Simulation summary

V3B2 (P4/mbm), dilute Fe impurity; r2SCAN meta-GGA (remark: it replaces V; with a chemical potential of -0.31 eV for the replaced atom); heat of solution ΔH_sol from the pure element 0.34 eV
hexagonal close-packed ruthenium, dilute Nb impurity; r2SCAN meta-GGA (remark: it replaces Ru); heat of solution ΔH_sol from the pure element -0.53 eV; ΔH_sol at saturation 0.25 eV; volume change 4.1 Å³ per solute atom; binding energy Eb of the most strongly bound adjacent solute–vacancy pair 0.21 eV
Ti7VN8 (Fm-3m), dilute Al impurity; r2SCAN meta-GGA (remark: it replaces Ti; with a chemical potential of -2.86 eV for the replaced atom); heat of solution ΔH_sol from the pure element -1.43 eV
Ta3AlC2 MAX phase, dilute Cu impurity; r2SCAN meta-GGA (remark: it replaces Al; with a chemical potential of -0.37 eV for the replaced atom); heat of solution ΔH_sol from the pure element 0.82 eV